Calculated properties

slab model of the orthorhombic Pca21 Hf0.5Zr0.5O2 (101) surface (free-standing, 8 cation layers), polar axis c, Hf and Zr in alternate planes, with 1 × (O added as a peroxide) on each face per 37 Å² cell by HSE06 on r2SCAN+rVV10 geometries (remark: not checked against measurements) => total energy of the corresponding bulk phase relative to the bulk m-phase (P21/c) 66.5 meV per cation
molybdenum (Mo) (Im-3m), Ru_Mo-N_i pair, 108-site supercell by PBEsol on rescaled r2SCAN geometries (remark: not checked against measurements; the interaction reaches far, so further shells and periodic images may matter; only an order of magnitude, with no vibrational entropy) => log10 of the equilibrium association constant K = [XY]/([X][Y]) in dilute solution at 100 °C (pair and free-solute concentrations per host atom) 3.7, log10 of the equilibrium association constant K = [XY]/([X][Y]) in dilute solution at 400 °C (pair and free-solute concentrations per host atom) 2.4